Simulation summary

ordered InP0.5As0.25Sb0.25 (space group P-42m) was studied in PBE+D3(BJ), where its volume equals 29.1 Å³/atom.

ordered K0.5Na0.5TaS3 (space group P4/mmm) was studied in RPBE, where its formation energy equals -0.96 eV/atom.

Within PET-OMAD-S (machine-learned potential), Ti6InPb (space group P-6m2) (-2% biaxial strain parallel to (11-20)) is found to have a volume of 17.6 Å³/atom.

Within r2SCAN, MnAl4O7 (space group C2/c) is found to have a calculated gap between filled and empty bands at the mesh's k-points, which can be wider than the band gap (0 if under 0.1 eV) of 2.83 eV.